| formula | space group | system | theory | remark | result | experiment |
|---|---|---|---|---|---|---|
| wurtzite GaP | - | +1.12% shear strain between [1-100] and [11-20] | DFT-HSE06 | doubtful | electron band mass 0.31 m_e | GaP (F-43m): electron mass = 0.25 m_e (n-type, cyclotron mass, B along [100], pulsed-field cyclotron resonance) |
| Ni4Cu3Zn | I4/mmm | -2.4% biaxial strain in the (100) plane, other dimensions held | DFT-r2SCAN | doubtful | strain energy per atom 19.57 meV per atom | - |
| tetragonal CoPtTiZn | No. 119 | - | DFT-r2SCAN | doubtful: it includes the strain energy of another functional's geometry | heat of formation -0.62 eV atom⁻¹ | - |
| tetragonal GaIr4La2Pb3 | No. 115 | - | TASK | - | electronic DOS in a window of about ±0.2 eV centered on the Fermi energy 0.505 states/eV per atom | - |
| hexagonal Ge2Y | No. 191 | - | DFT (LDA) | - | electronic DOS in a window of about ±0.2 eV centered on the Fermi energy 0.478 states/eV per atom; avg. Fermi velocity v_F 6.729 10⁵ m/s | - |
| monoclinic Mg3MoO6 | No. 12 | - | DFT-HSE06 | - | volume 10.6 Å3/atom | - |
| cubic AlFeOsTi | No. 216 | +2.4% biaxial strain in the (001) plane | PBEsol+DMFT | - | maximum PM-phase persistent d-shell moment 0.695 Bohr magnetons; largest instantaneous d-shell magnetic moment 1.860 Bohr magnetons; m*/m_band 1.558 | - |
| cubic O6Sr2TaZr | No. 225 | -1.5% uniaxial strain along [110], other dimensions held | HSE12s | - | calculated band-gap energy 0.00 eV | - |